DFT results

When A15 Ta3Ge (No. 223) is calculated with DFT (r2SCAN), the imaginary part of the dielectric constant due to interband transitions at 0.5 eV is 69, the imaginary part of the dielectric constant due to interband transitions at 0.75 eV is 44, the imaginary part of the dielectric constant due to interband transitions at 1 eV is 28, the imaginary part of the dielectric constant due to interband transitions at 1.25 eV is 23, the imaginary part of the dielectric constant due to interband transitions at 1.5 eV is 32 and the imaginary part of the dielectric constant due to interband transitions at 2 eV is 29.
When intermetallic ZrAuZn (No. 187) is calculated with DFT (r2SCAN), the imaginary part of the dielectric constant due to interband transitions at 3 eV is 11 and the imaginary part of the dielectric constant due to interband transitions at 5 eV is 6.9.
When intermetallic Zr2IrZn (No. 38) is calculated with DFT (r2SCAN), the imaginary part of the dielectric constant due to interband transitions at 3 eV is 15 and the imaginary part of the dielectric constant due to interband transitions at 5 eV is 9.4.
When Hf2Pd2Sn (P4/mbm) is calculated with DFT (r2SCAN), the imaginary part of the dielectric constant due to interband transitions at 3 eV is 17 and the imaginary part of the dielectric constant due to interband transitions at 5 eV is 9.2.
When InSb2Te4 (No. 63) is calculated with r2SCAN+rVV10, the imaginary part of the dielectric constant due to interband transitions at 0.5 eV is 41, the imaginary part of the dielectric constant due to interband transitions at 0.75 eV is 45, the imaginary part of the dielectric constant due to interband transitions at 1 eV is 40, the imaginary part of the dielectric constant due to interband transitions at 1.25 eV is 41, the imaginary part of the dielectric constant due to interband transitions at 1.5 eV is 38 and the imaginary part of the dielectric constant due to interband transitions at 2 eV is 37.
We ran r2SCAN+rVV10 on RbKHg2As2 (rubidium potassium mercury arsenide) (No. 164) and found that its imaginary part of the dielectric constant due to interband transitions at 3 eV is 13 and its imaginary part of the dielectric constant due to interband transitions at 5 eV is 3.9.
We ran DFT (r2SCAN) on La2PtZn4Ge3 (P-4m2) and found that its imaginary part of the dielectric constant due to interband transitions at 0.5 eV is 41, its imaginary part of the dielectric constant due to interband transitions at 0.75 eV is 25, its imaginary part of the dielectric constant due to interband transitions at 1 eV is 23, its imaginary part of the dielectric constant due to interband transitions at 1.25 eV is 22, its imaginary part of the dielectric constant due to interband transitions at 1.5 eV is 23 and its imaginary part of the dielectric constant due to interband transitions at 2 eV is 25.
We ran DFT (r2SCAN) on BaIn2Ge2 (I4/mmm) and found that its imaginary part of the dielectric constant due to interband transitions at 3 eV is 18 and its imaginary part of the dielectric constant due to interband transitions at 5 eV is 5.1.
When Y2Zn2Se (R-3m) is calculated with DFT (r2SCAN), the imaginary part of the dielectric constant due to interband transitions at 0.5 eV is 30, the imaginary part of the dielectric constant due to interband transitions at 0.75 eV is 25, the imaginary part of the dielectric constant due to interband transitions at 1 eV is 22, the imaginary part of the dielectric constant due to interband transitions at 1.25 eV is 21, the imaginary part of the dielectric constant due to interband transitions at 1.5 eV is 15 and the imaginary part of the dielectric constant due to interband transitions at 2 eV is 8.4.
We ran DFT (r2SCAN) on intermetallic Fe7Rh (No. 229) and found that its imaginary part of the dielectric constant due to interband transitions at 0.5 eV is 75, its imaginary part of the dielectric constant due to interband transitions at 0.75 eV is 42, its imaginary part of the dielectric constant due to interband transitions at 1 eV is 26, its imaginary part of the dielectric constant due to interband transitions at 1.25 eV is 26, its imaginary part of the dielectric constant due to interband transitions at 1.5 eV is 23 and its imaginary part of the dielectric constant due to interband transitions at 2 eV is 21.
We ran DFT (r2SCAN) on intermetallic TaPt9Sn2 (No. 123) and found that its imaginary part of the dielectric constant due to interband transitions at 3 eV is 21 and its imaginary part of the dielectric constant due to interband transitions at 5 eV is 8.7.
We ran DFT (r2SCAN) on Y4PtAu3 (Pmm2) and found that its imaginary part of the dielectric constant due to interband transitions at 3 eV is 6.3 and its imaginary part of the dielectric constant due to interband transitions at 5 eV is 6.8.
We ran DFT (r2SCAN) on intermetallic Hf2CoAl8 (No. 123) and found that its imaginary part of the dielectric constant due to interband transitions at 3 eV is 18 and its imaginary part of the dielectric constant due to interband transitions at 5 eV is 12.
We ran DFT (r2SCAN) on intermetallic Y3Zn8Ga3 (No. 71) and found that its imaginary part of the dielectric constant due to interband transitions at 3 eV is 14 and its imaginary part of the dielectric constant due to interband transitions at 5 eV is 7.5.
When Ca2Zn3GaAl4 (P-4m2) is calculated with DFT (r2SCAN), the imaginary part of the dielectric constant due to interband transitions at 0.5 eV is 27, the imaginary part of the dielectric constant due to interband transitions at 0.75 eV is 20, the imaginary part of the dielectric constant due to interband transitions at 1 eV is 19, the imaginary part of the dielectric constant due to interband transitions at 1.25 eV is 15, the imaginary part of the dielectric constant due to interband transitions at 1.5 eV is 20 and the imaginary part of the dielectric constant due to interband transitions at 2 eV is 27.
We ran DFT (r2SCAN) on intermetallic TiPd5Pt6 (No. 71) and found that its imaginary part of the dielectric constant due to interband transitions at 0.5 eV is 152, its imaginary part of the dielectric constant due to interband transitions at 0.75 eV is 95, its imaginary part of the dielectric constant due to interband transitions at 1 eV is 64, its imaginary part of the dielectric constant due to interband transitions at 1.25 eV is 48, its imaginary part of the dielectric constant due to interband transitions at 1.5 eV is 40 and its imaginary part of the dielectric constant due to interband transitions at 2 eV is 29.
When Y2Ni3RuGe4 (yttrium nickel ruthenium germanide) (No. 115) is calculated with DFT (r2SCAN), the imaginary part of the dielectric constant due to interband transitions at 3 eV is 11 and the imaginary part of the dielectric constant due to interband transitions at 5 eV is 9.7.
We ran DFT (r2SCAN) on intermetallic YMgCuGa (No. 216) and found that its imaginary part of the dielectric constant due to interband transitions at 3 eV is 17 and its imaginary part of the dielectric constant due to interband transitions at 5 eV is 6.9.
We ran DFT (r2SCAN) on HfCuP2 (hafnium copper phosphide) (No. 129) and found that its imaginary part of the dielectric constant due to interband transitions at 3 eV is 16 and its imaginary part of the dielectric constant due to interband transitions at 5 eV is 11.
When RhGaSb (rhodium gallium antimonide) (No. 216) is calculated with DFT (r2SCAN), the imaginary part of the dielectric constant due to interband transitions at 0.5 eV is 21, the imaginary part of the dielectric constant due to interband transitions at 0.75 eV is 20, the imaginary part of the dielectric constant due to interband transitions at 1 eV is 19, the imaginary part of the dielectric constant due to interband transitions at 1.25 eV is 19, the imaginary part of the dielectric constant due to interband transitions at 1.5 eV is 16 and the imaginary part of the dielectric constant due to interband transitions at 2 eV is 14.
When RaCaAs2 (radium calcium arsenide) (No. 187) is calculated with r2SCAN+rVV10, the imaginary part of the dielectric constant due to interband transitions at 3 eV is 5.1 and the imaginary part of the dielectric constant due to interband transitions at 5 eV is 8.8.
When intermetallic CaZn4 (No. 139) is calculated with DFT (r2SCAN), the imaginary part of the dielectric constant due to interband transitions at 0.5 eV is 34, the imaginary part of the dielectric constant due to interband transitions at 0.75 eV is 46, the imaginary part of the dielectric constant due to interband transitions at 1 eV is 46, the imaginary part of the dielectric constant due to interband transitions at 1.25 eV is 41, the imaginary part of the dielectric constant due to interband transitions at 1.5 eV is 38 and the imaginary part of the dielectric constant due to interband transitions at 2 eV is 24.
When intermetallic Fe3Co (No. 63) is calculated with DFT (r2SCAN), the imaginary part of the dielectric constant due to interband transitions at 0.5 eV is 36, the imaginary part of the dielectric constant due to interband transitions at 0.75 eV is 28, the imaginary part of the dielectric constant due to interband transitions at 1 eV is 25, the imaginary part of the dielectric constant due to interband transitions at 1.25 eV is 24, the imaginary part of the dielectric constant due to interband transitions at 1.5 eV is 21 and the imaginary part of the dielectric constant due to interband transitions at 2 eV is 19.
We ran DFT (r2SCAN) on Hf3Au2Al (Fd-3m) and found that its imaginary part of the dielectric constant due to interband transitions at 0.5 eV is 93, its imaginary part of the dielectric constant due to interband transitions at 0.75 eV is 53, its imaginary part of the dielectric constant due to interband transitions at 1 eV is 35, its imaginary part of the dielectric constant due to interband transitions at 1.25 eV is 31, its imaginary part of the dielectric constant due to interband transitions at 1.5 eV is 26 and its imaginary part of the dielectric constant due to interband transitions at 2 eV is 20.